1. hexagonal LaHg2 (P6/mmm, #191), (11-20) surface, d_slab = 5.0 Å: PBEsol workfunction 3.8 eV
2. Zr2Ge, slab model of the (100) surface, about 10 Å thick, with titanium in place of the outermost zirconium: r2SCAN (remark: doubtful) workfunction 3.8 eV
3. hexagonal CoIn (P6/mmm, #191), (10-10) surface, d_slab = 10.4 Å: r2SCAN+rVV10 workfunction 4.5 eV
4. tetragonal Pt8Sn (I4/mmm, #139), (001) surface, d_slab = 4.0 Å: r2SCAN workfunction 5.5 eV